Simulation summary

Crystal, Symmetry, System, Method, Remark, Result
BaAuZnIn, R3m, "neutral Zn-on-Au antisite, 32-atom cell", DFT-PBEsol, -, density of states within about 0.4 eV of the Fermi energy 0.648 states/eV per atom
trigonal ZrNbCN, P3m1, -, rev-vdW-DF2, -, density of states within about 0.4 eV of the Fermi energy 0.289 states/eV per atom
cubic MgYAuCu, F-43m, -, OFR2, -, density of states within about 0.4 eV of the Fermi energy 0.598 states/eV per atom
RuPt2Ni2Al5, P4mm, "Sn substituting for Al (site 2 of 5), 4% Sn", DFT (LDA), -, density of states within about 0.4 eV of the Fermi energy 0.373 states/eV per atom
tetragonal CaMgLaAg, P4mm, "Li substituting for Mg (LiMg), 1 in 8", r²SCAN+SOC, -, density of states within about 0.4 eV of the Fermi energy 0.816 states/eV per atom
La2Cu2O5, Pbam, "As substituting for Cu, 1 in 8", DFT (LDA), -, density of states within about 0.4 eV of the Fermi energy 0.207 states/eV per atom
tetragonal BaSrTa2Ir2, P4mm, -, DFT-r2SCAN, -, density of states within about 0.4 eV of the Fermi energy 0.798 states/eV per atom; mixing enthalpy with respect to P4/nmm SrTaIr and P4/nmm BaTaIr 8.631 meV/atom
orthorhombic NbRuFePt, Pmmm, "neutral missing Ru atom (VRu), 32-atom cell", DFT-r2SCAN, -, density of states within about 0.4 eV of the Fermi energy 0.579 states/eV per atom; spin polarization ratio near the Fermi energy -48.50 %; total magnetic moment per cell 20.21 Bohr magnetons; maximum local spin moment 2.933 Bohr magnetons
tetragonal Y2Pd2In, P4/mbm, "Ni substituting for Pd (NiPd), 1 in 12", DFT-HSE06, -, density of states within about 0.4 eV of the Fermi energy 0.435 states/eV per atom
hexagonal HfPdNiAl, P63mc, -, SOGGA, -, density of states within about 0.4 eV of the Fermi energy 0.548 states/eV per atom
monoclinic Ba3Pd2PtMn3Ga3, Cm, -, DFT-r2SCAN, -, density of states within about 0.4 eV of the Fermi energy 0.453 states/eV per atom; spin polarization ratio near the Fermi energy 17.31 %; maximum local spin moment 4.064 Bohr magnetons; mixing enthalpy with respect to R3m BaPdMnGa and R3m BaPtMnGa -0.308 meV/atom
TaNbAsP, P1, "neutral As-on-P antisite (site 1 of 2), 24-atom cell", DFT-PBEsol, -, density of states within about 0.4 eV of the Fermi energy 0.214 states/eV per atom
tetragonal TaMoN, P4/nmm, "Au substituting for Mo (AuMo), 1 in 8", rev-vdW-DF2, -, density of states within about 0.4 eV of the Fermi energy 0.381 states/eV per atom
tetragonal Hf2FeIr2CoGa2, P-4m2, "neutral missing Co atom (VCo), 32-atom cell", DFT-r2SCAN, "doubtful: the run may have ended in a false, metastable or unconverged electronic or spin state", density of states within about 0.4 eV of the Fermi energy 0.433 states/eV per atom; spin polarization ratio near the Fermi energy 0.19 %; total magnetic moment per cell 9.344 Bohr magnetons; maximum local spin moment 2.320 Bohr magnetons
A15 Nb3Ge, -, "Ta substituting for Nb (TaNb), 1 in 24", PBEsol+SOC, -, density of states within about 0.4 eV of the Fermi energy 1.104 states/eV per atom
SrNiAl2, R-3m, "Ga substituting for Al, 1 in 16", r²SCAN+SOC, -, density of states within about 0.4 eV of the Fermi energy 0.638 states/eV per atom